DFT results

drift-diffusion with HSE06 capture coefficients and PBE+U band edges corrected to HSE06 gives C in 1000 nm of Ga21In15N36, doped to 7e16 cm⁻³ a V_OC of 1.38 V and a solar cell efficiency η of 8.21 %.